DFT results

Calculations on the C1 Mo1 Ti1 (11-20) surface in P3m1 (6.0-Å-thick slab) with PET-OMAD-S (machine-learned potential) yield a surface energy γ of 3.3 J m-2.
With DFT (PBE), we obtain for a neutral Cl monovacancy (VCl) in rock-salt muriate of potash (supercell of 32 atoms) a computed widest DOS gap near the Fermi level EF of 4.104 eV and a computed gap between the highest occupied and lowest unoccupied levels of 0.195 eV. Experimentally, undoped KCl (rocksalt, Fm-3m) has a band gap of 8.4 eV.
Calculations on a (11-20)-oriented slab of Al1 In1 P2 (slab thickness ca. 8 Å, Miller indices {110} in the underlying cubic lattice, Sb substitution at the outermost P positions) with DFT (PBE) yield an E_vac − E_VBM of 5.1 eV.
With PET-MAD-S 1.6 (machine-learned potential), we obtain for C2 Hf3 N1 in C2/m (remark: without LO-TO splitting) a highest-frequency Γ mode without LO–TO splitting of 668 cm⁻¹.